| compound | symmetry | case | functional | remark | result |
|---|---|---|---|---|---|
| LaOs4Sb12 | Im-3 | - | AM05 | doubtful: it includes the strain energy of another functional's geometry | ΔE_f -0.20 eV per atom |
| GeTiO4 | F-43m | -1.5% biaxial strain in the (001) plane | PBE | - | D_calc 2.224 g/cm3; mean nearest-neighbour distance 1.756 Å; smallest first-neighbour distance of titanium 1.804 Å; longest center-to-vertex distance in the Ti coordination polyhedron 1.804 Å; ε_⊥ (normal to the (001) plane) 2.258 % |
| CoAl2 | P-3m1, #164 | - | PBEsol | - | density of states N(E) averaged over approximately E_F ± 0.2 eV 0.604 states/eV per atom; average v_F 4.635 10⁵ m/s; electron spin polarization in an energy window around E_F -5.60 %; largest single-site spin moment (m_max) 0.469 μB; free-carrier plasma energy averaged over all directions 5.775 eV; ω_p (basal plane) 5.403 eV |
| PtPd3SiGe3 | Pm, #6 | - | PBE | - | calculated energy gap 0.00 eV |